First-principles data

DFT-HSE06 run on MoRu4Al3 (space group I4/mmm), neutral Ru-on-Mo antisite, 32-atom cell finished: N(E) within ~0.4 eV of EF = 0.377 states/eV per atom
HSE12s run on Li3BaNb4O12 (space group No. 204), neutral O vacancy (V_O), 40 atoms/cell finished: N(E) within ~0.4 eV of EF = 0.153 states/eV per atom
DFT-PBEsol run on Au4GaSnSb2 (space group No. 139) finished: N(E) within ~0.4 eV of EF = 0.451 states/eV per atom
DFT-r2SCAN run on Pd2AgCu9Sn4 (space group No. 6), substitutional Zn impurity at the Cu site (Zn_Cu) (site 3 of 9), 1 out of 18 finished: N(E) within ~0.4 eV of EF = 0.276 states/eV per atom
DFT-PBEsol run on Ti2W (space group P-3m1) finished: N(E) within ~0.4 eV of EF = 1.371 states/eV per atom
DFT-PBEsol run on InGa4P3NSb (space group No. 8) (remark: doubtful) finished: N(E) within ~0.4 eV of EF = 0.051 states/eV per atom
DFT-r2SCAN run on HfTi3Cr2Si4 (space group No. 38) finished: N(E) within ~0.4 eV of EF = 0.507 states/eV per atom, highest Gamma-point phonon wavenumber of the calculated cell = 502.5 cm^-1
DFT-r2SCAN run on Sr2Pd5P2 (space group No. 123) finished: N(E) within ~0.4 eV of EF = 0.351 states/eV per atom
DFT-r2SCAN run on TaV5Rh2 (space group No. 115), neutral Ta antisite on the Rh site (Ta_Rh), 32 atoms/cell finished: N(E) within ~0.4 eV of EF = 0.846 states/eV per atom
LAK run on CaY2Te3 (space group No. 164) finished: N(E) within ~0.4 eV of EF = 0.378 states/eV per atom
BEEF-vdW run on NaIn3 (space group No. 221), neutral O at an interstitial site (O_i), 32 atoms/cell finished: N(E) within ~0.4 eV of EF = 0.399 states/eV per atom
r2SCAN+SOC run on Nb3WVC5 (space group No. 160), neutral Nb antisite on the vanadium site (Nb_V), 40 atoms/cell finished: N(E) within ~0.4 eV of EF = 0.403 states/eV per atom
DFT-PBEsol run on YRhInGa4 (space group P4/mmm) finished: N(E) within ~0.4 eV of EF = 0.297 states/eV per atom
HISS run on Mg4Pd3In (space group No. 123) finished: N(E) within ~0.4 eV of EF = 0.279 states/eV per atom
DFT-PBEsol run on Zr5C3N2 (space group R-3m), neutral Zr vacancy (site 2 of 3), 40-atom cell finished: N(E) within ~0.4 eV of EF = 0.182 states/eV per atom
DFT-HSE06 run on MnFe6Ni7 (space group P4/mmm) finished: N(E) within ~0.4 eV of EF = 0.429 states/eV per atom, spin polarization around the Fermi energy = -51.53 %, maximum local spin moment = 3.773 μB
DFT-PBEsol run on Sr2Mg5Si3 (space group No. 35) finished: N(E) within ~0.4 eV of EF = 0.305 states/eV per atom
DFT-HSE06 run on CoPtO4 (space group I41md), Fe substituting for Co, 1 in 4 finished: N(E) within ~0.4 eV of EF = 0.122 states/eV per atom, spin polarization around the Fermi energy = -91.07 %, M_tot per cell = 5 μB, maximum local spin moment = 1.679 μB
HISS run on Nb5Te4 (space group No. 87), substitutional Zn impurity at the Nb site (Zn_Nb) (12-fold site), 1 out of 25 finished: N(E) within ~0.4 eV of EF = 0.288 states/eV per atom
BEEF-vdW run on Ba2IrO4 (space group No. 139), substitutional Ca impurity at the Ba site (Ca_Ba), 1 out of 10 finished: N(E) within ~0.4 eV of EF = 0.488 states/eV per atom
DFT-PBEsol run on Cu2CdSnSTe3 (space group No. 8), substitutional P impurity at the Te site (P_Te) (site 2 of 2), 1 out of 12 finished: N(E) within ~0.4 eV of EF = 0.290 states/eV per atom
DFT-PBEsol run on LaScPd2 (space group No. 123) finished: N(E) within ~0.4 eV of EF = 0.861 states/eV per atom
DFT (LDA) run on La3AgAu (space group Cmcm) finished: N(E) within ~0.4 eV of EF = 1.179 states/eV per atom
DFT-PBEsol run on alpha-FeMoO4 (space group C2/m), Al substituting for Fe (site 1 of 2), 1 in 4 finished: N(E) within ~0.4 eV of EF = 0.324 states/eV per atom, spin polarization around the Fermi energy = -97.32 %, M_tot per cell = 11 μB, maximum local spin moment = 3.287 μB